First-principles data

We ran DFT (PBE) on Al1 C1 N1 W1 in P3m1, #156 and found that its lowest ω_opt(Γ) (< 0 if imaginary) is 144.0 cm-1.
We ran MACE-MPA-0 (machine-learned potential) on ordered Al₀.₅In₀.₅N in Cm, #8 and found that its mean atomic volume is 13.0 Å^3/atom.